First-principles data

ordered IrIn0.2Al0.8(110) surface (P4/mmm), film thickness 8.4 Å / r²SCAN / mean distance to the nearest neighbour: 2.561 Å / distance between the film's outermost nuclei: 7.027 Å / shortest distance between two atoms: 2.493 Å
SSeSn (P63mc), atomically thin sheet, 2-layer / r²SCAN+D3(BJ) / mean distance to the nearest neighbour: 2.627 Å / height between the outermost atoms: 9.191 Å / mean spacing of the layers: 6.150 Å
α-cristobalite GeO2 (P41212), (100) surface, 5.0 Å film / HSE / mean distance to the nearest neighbour: 1.745 Å / distance between the film's outermost nuclei: 2.348 Å / shortest distance between two atoms: 1.732 Å
B2F8Mg (C2/m), atomically thin sheet, 2-layer / r²SCAN+D3(BJ) / mean distance to the nearest neighbour: 1.442 Å / height between the outermost atoms: 11.29 Å
Co2Ni2Pd(101) surface (I4/mmm), film thickness 10.0 Å / GGA-PBEsol / mean distance to the nearest neighbour: 2.398 Å / distance between the film's outermost nuclei: 9.107 Å / shortest distance between two atoms: 2.306 Å
Nb2Ni6Ta5(10-11) surface (R-3m), film thickness 8.3 Å / r²SCAN / mean distance to the nearest neighbour: 2.511 Å / distance between the film's outermost nuclei: 7.576 Å / shortest distance between two atoms: 2.341 Å
Ir3Co2 (R-3m), (10-11) surface, 6.9 Å film / r²SCAN / mean distance to the nearest neighbour: 2.504 Å / distance between the film's outermost nuclei: 5.926 Å / shortest distance between two atoms: 2.435 Å
AsFe3(10-10) surface (P63/mmc), film thickness 4.3 Å / GGA-PBEsol / mean distance to the nearest neighbour: 2.401 Å / distance between the film's outermost nuclei: 3.001 Å / shortest distance between two atoms: 2.364 Å
divanadium pentoxide (P21/c), atomically thin sheet, 2-layer / r²SCAN+D3(BJ) / mean distance to the nearest neighbour: 1.654 Å / height between the outermost atoms: 7.515 Å / mean spacing of the layers: 3.635 Å
Ag8As (I4/mmm), (100) surface, 4.3 Å film / r²SCAN / mean distance to the nearest neighbour: 2.794 Å / distance between the film's outermost nuclei: 2.799 Å / shortest distance between two atoms: 2.746 Å
ordered In0.6Al0.4As0.8Sb0.2(010) surface (Imm2), film thickness 6.4 Å / HSE / mean distance to the nearest neighbour: 2.569 Å / distance between the film's outermost nuclei: 4.931 Å / shortest distance between two atoms: 2.448 Å
AuNi2Pt3(110) surface (P4/mmm), film thickness 5.8 Å / GGA-PBEsol / mean distance to the nearest neighbour: 2.589 Å / distance between the film's outermost nuclei: 4.239 Å / shortest distance between two atoms: 2.523 Å